Calculations on (Ca, Si)-codoped w-Al0.75Sc0.25N with Ca on 4.17% and Si on 4.17% of cation sites (no applied stress, one quasirandom Al32Sc12Si2Ca2N48 supercell, lowest-energy route found for polarity inversion of 48 f.u., path unconstrained) with r²SCAN+rVV10 (remark: not checked against measurements) yield a barrier height for polarization switching of 75.7 meV per formula unit. With rev-vdW-DF2//r²SCAN+rVV10, we obtain for the reaction O-H* + O-Zr(NMe2)3* → (O)2Zr(NMe2)2* + HNMe2 (later ligand exchange; following O-H* + Zr(NMe2)4 → O-Zr(NMe2)3* + HNMe2; the grafted Zr is bonded to two O and one OH of the surface) on hydroxylated m-HfO2(001) slab carrying 7.6 bridging OH groups per square nanometre (computational cell spanning 1.06 nm^2) (remark: r2SCAN+rVV10 missed its lab check on barriers) an energy barrier of 0.43 eV, a back-reaction barrier from the surface-bound products of 1.16 eV and an overall barrier for reaction and desorption, taken as the largest uphill energy difference from any earlier to any later state of 1.13 eV. With DFT-PBEsol, we obtain for BeO (P63mc) (wurtzite structure, in shear on (0001) along [1-100], other stresses relaxed) (remark: the same calculation in r2SCAN missed its lab check) a theoretical strength in shear τ_th (first local maximum of the Cauchy stress) of 25.5 GPa. With rev-vdW-DF2//r²SCAN+rVV10, we obtain for the reaction H2 → H* + H* (dissociative adsorption) on unpassivated Al(111) surface (1.10 nm² simulation cell) (remark: r2SCAN+rVV10 missed its lab check on barriers) an activation barrier from the adsorbed state of 1.06 eV, an E_TS − E(separated reactants) of 1.02 eV and an activation energy of the reverse reaction of 0.59 eV. Calculations on Mn solute at the Σ9 (114)[1-10] STGB in fcc Ir (substitutional solute on the Ir site, 3.19 atoms nm⁻²) with DFT-PBEsol (remark: a lower structure may exist) yield a μ(Mn solute) of 3.40 μ_B. Calculations on Au in the symmetric tilt Σ3(112)/[1-10] GB of fcc Cu (Cu substitutional site, 2.5 Å off the boundary plane, 1 solute/0.63 nm²) with DFT-r2SCAN (remark: this method missed its lab check) yield an E_seg relative to a substitutional site in bulk Cu (negative if bound) of -0.08 eV. Calculations on interstitial hydrogen near the Si(001)/SiO2 interface (model 2) (1.4 Å from interface 1 into the Si, q = +1: bonded to 2 Si, q = -1: bonded to 1 Si) with DFT-HSE06 (remark: one site in one model) yield a total spin magnetization in charge state +1 of 0.00 μ_B, a shortest bond distance from the H atom, to a neighbouring Si, charge state +1 of 1.630 Å and a partial charge of the hydrogen atom from intrinsic atomic orbitals, charge state +1 of -0.19 e. Calculations on vacancy-compensated Ba-doped Pca2₁ Hf0.5Zr0.5O2, Ba on 3.12% of cation sites and vacancies on 1.56% of O sites (Zr16Hf15BaO63 SQS (one configuration), (001) film strained biaxially by +1%, collective polarization reversal with role reversal of polar and spacer layers) with DFT-PBEsol (remark: the same calculation in r2SCAN+rVV10 missed its lab check; real films switch at far lower fields) yield an intrinsic coercive field from max. dE/dP along the path, forward switching of 17.0 MV/cm and an intrinsic coercive field for backward switching, from the steepest slope of the energy path of 9.7 MV/cm.